Within PBEsol ΔSCF on HSE06 geometries, a Ge atom (bonded to 1 B at 2.08 Å, 2 Si at 2.38 to 2.40 Å and 1 Ge at 2.43 Å; bonded to the added B; 1.7 Å into the Si0.75Ge0.25 from the Si0.75Ge0.25/SiO2 interface at the channel's lower face) at a Si dangling bond (backed by two Ge and one O) with B in place of the Si (charge 0; 0.9 Å into the Si0.75Ge0.25 from the Si0.75Ge0.25/SiO2 interface at the channel's lower face) in a stack of HfO₂/SiO₂ bilayer on (001)-oriented Si₀.₇₅Ge₀.₂₅ epitaxially strained to the Si lattice (remark: atoms' shifts narrowly missed their lab check; one small model of the interface; the alloy is an ordered stand-in) is found to have a Ge 2p binding energy shift referenced to the average in the interior of defect-free Si₀.₇₅Ge₀.₂₅ of -0.11 eV, an initial-state term of the Ge 2p XPS chemical shift, measured from the mean peak position within the Si₀.₇₅Ge₀.₂₅ layer of the defect-free model of -0.19 eV and a Ge 2p core-level shift due to final-state screening, measured from the interior average of the Si₀.₇₅Ge₀.₂₅ with the defect absent of 0.08 eV.
A Ge–F defect pair (GeLa–FO) in A-type La₂O₃ (charge 0, on the O site with 4 La at 2.37 to 2.45 Å, atom: Ge with 3 O at 1.91 to 2.06 Å, part of the defect) was studied in r²SCAN ΔSCF (remark: such values missed their lab check), where its Ge 2p XPS chemical shift vs. Ge on the La site (q = +1) equals -1.24 eV, its Ge 2p initial-state CLS vs. Ge_La (q = +1) equals -1.01 eV and its Ge 2p XPS shift due to final-state effects (referenced to germanium substituting for lanthanum in the +1 charge state) equals -0.23 eV.
Within r²SCAN ΔSCF on HSE06 geometries, a Ge atom (bonded to 3 Si at 2.41 to 2.53 Å and 1 Ge at 2.43 Å; 3.6 Å from the defect's centre; 6.5 Å into the Si0.75Ge0.25 from the other interface) at a Si vacancy (charge 0; 8.9 Å into the Si0.75Ge0.25 from the interface) in a stack of film of SiO₂ on (001) Si₀.₇₅Ge₀.₂₅ fully strained to Si (remark: atoms' shifts narrowly missed their lab check; one small model of the interface; the alloy is an ordered stand-in) is found to have a Ge 2p binding energy shift referenced to the average in the interior of defect-free Si₀.₇₅Ge₀.₂₅ of 0.02 eV.
A Ge atom (bonded to 3 Ge at 2.46 to 2.52 Å; 0.0 Å from the defect's centre; 0.6 Å into the Ge from the interface) at a Ge dangling bond (backed by three Ge) (charge -1; 0.6 Å into the Ge from the interface) in a stack of GeO₂/Ge(001) stack was studied in r²SCAN ΔSCF on HSE06 geometries (remark: atoms' shifts narrowly missed their lab check; one small model of the interface), where its ΔEB(Ge 2p) referenced to the mean EB inside the Ge without the defect equals -1.08 eV.
Within r²SCAN ΔSCF, a Ge–Ga defect pair (GeZr–GaZr) in baddeleyite (ZrO₂) (charge -3, atom: Ge with 3 O at 1.94 to 2.02 Å, part of the defect) (remark: such values missed their lab check) is found to have a Ge 2p XPS chemical shift vs. Ge on the Zr site (q = 0) of -2.24 eV, a Ge 2p initial-state CLS vs. Ge_Zr (q = 0) of -2.25 eV and a Ge 2p XPS shift due to final-state effects (referenced to germanium substituting for zirconium in the 0 charge state) of 0.01 eV.
Within HSE06 ΔSCF, a Ge atom (bonded to 1 Si at 2.41 Å and 2 Ge at 2.45 to 2.52 Å; 2.1 Å from the defect's centre; 6.2 Å into the Si0.5Ge0.5 from the interface) at a Si vacancy (charge -1; spin moment 1 μB; 4.9 Å into the Si0.5Ge0.5 from the interface) in a stack of pseudomorphic Si₀.₅Ge₀.₅/Si(001) (remark: atoms' shifts narrowly missed their lab check; one small model of the interface; the mean of any spin-split line) is found to have a Ge 2p binding energy shift with respect to the same atom without the defect of -0.74 eV.
Within r²SCAN ΔSCF, a Sc substitutional on Ge (ScGe) in rutile GeO₂ (charge -1, atom: Ge with 6 O at 1.84 to 1.93 Å, 2.9 Å from the defect) (remark: such values missed their lab check) is found to have a Ge 2p BE shift vs. pristine crystal of -0.51 eV, a Ge 2p initial-state CLS vs. defect-free bulk of -0.52 eV and a screening contribution to the Ge 2p binding-energy shift with respect to the pristine crystal of 0.01 eV.
Within r²SCAN ΔSCF, a Li–Ge defect pair (Liᵢ–Ge(Si)) in alpha-quartz SiO₂ (P3₂21) (charge +1, atom: Ge with 4 O at 1.72 to 1.77 Å, part of the defect) (remark: such values missed their lab check) is found to have a Ge 2p XPS chemical shift vs. Ge on the Si site (q = 0) of 0.98 eV, a Ge 2p initial-state CLS vs. Ge_Si (q = 0) of 0.99 eV and a Ge 2p XPS shift due to final-state effects (referenced to germanium substituting for silicon in the 0 charge state) of -0.01 eV.
A Ge–Be defect pair (GeGa–BeGa) in GaN (charge 0, atom: Ge with 4 N at 1.86 to 1.91 Å, part of the defect) was studied in PBEsol ΔSCF on r²SCAN geometries (remark: such values missed their lab check), where its Ge 2p XPS chemical shift vs. Ge on the Ga site (q = +1) equals -0.49 eV.
A Ge atom (bonded to 1 Cl at 2.22 Å and 3 Ge at 2.43 to 2.55 Å; bonded to the added Cl; 0.8 Å into the Ge from the interface) at a Ge dangling bond (backed by three Ge) with added Cl (charge 0; 0.2 Å into the amorphous HfO2 from the interface) in a stack of HfO₂/Ge(001) stack was studied in PBEsol ΔSCF on HSE06 geometries (remark: atoms' shifts narrowly missed their lab check; one small model of the interface; includes a wider rearrangement of the stack), where its ΔEB(Ge 2p) referenced to the mean EB inside the Ge without the defect equals 0.49 eV, its initial-state contribution to the Ge 2p core-level shift relative to the mean line position inside the defect-free Ge equals 0.37 eV and its Ge 2p final-state shift, referenced to the mean peak position in the interior of the pristine Ge equals 0.12 eV.
A Ge atom (bonded to 1 Si at 2.40 Å and 2 Ge at 2.52 to 2.54 Å; 0.0 Å from the defect's centre; 0.3 Å into the Si0.25Ge0.75 from the interface) at a Ge dangling bond (backed by two Ge and one Si) (charge -1; 0.3 Å into the Si0.25Ge0.75 from the interface) in a stack of unstrained Si₀.₂₅Ge₀.₇₅(001) with an overlayer of SiO₂ was studied in PBEsol ΔSCF on HSE06 geometries (remark: atoms' shifts narrowly missed their lab check; one small model of the interface; the alloy is an ordered stand-in), where its Ge 2p binding energy shift referenced to the average in the interior of defect-free Si₀.₂₅Ge₀.₇₅ equals -1.04 eV, its initial-state term of the Ge 2p XPS chemical shift, measured from the mean peak position within the Si₀.₂₅Ge₀.₇₅ layer of the defect-free model equals -1.20 eV and its Ge 2p core-level shift due to final-state screening, measured from the interior average of the Si₀.₂₅Ge₀.₇₅ with the defect absent equals 0.16 eV.
Within HSE06 ΔSCF on r²SCAN geometries, Ge on Si's site next to Ge on Si's site in β-Si3N4 (P63/m) (charge -2, atom: Ge with 3 N at 1.95 to 2.00 Å, part of the defect) (remark: such values missed their lab check) is found to have a Ge 2p XPS chemical shift vs. Ge on the Si site (q = 0) of -2.80 eV.
Within HSE06 ΔSCF on r²SCAN geometries, Ge on Y's site next to a vacancy of Y in cubic Y2O3 (Ia-3) (charge -2, on the Y site with 6 O at 2.28 Å and the Y site with 6 O at 2.25 to 2.33 Å, atom: Ge with 4 O at 1.76 to 1.82 Å, part of the defect) (remark: such values missed their lab check) is found to have a Ge 2p XPS chemical shift vs. Ge on the Y site (q = +1) of -0.81 eV.